Simulation summary

compound	space group	functional	result
Ru4Zr5Sc	P4/mmm, #123	DFT-r2SCAN	Sc atomic magnetic moment μ(Sc) 0.72 Bohr magnetons
Ni3MnNb2	P63/mmc, #194	DFT-r2SCAN	Nb atomic magnetic moment μ(Nb) -0.47 Bohr magnetons; Mn atomic magnetic moment μ(Mn) 3.12 Bohr magnetons; Ni atomic magnetic moment μ(Ni) 0.28 Bohr magnetons
PaSr2Cl8	C2/m, #12	r²SCAN+rVV10	Pa atomic magnetic moment μ(Pa) 0.92 Bohr magnetons
CeAg2NaCl6	P21/c, #14	r²SCAN+U	Ce atomic magnetic moment μ(Ce) 0.99 Bohr magnetons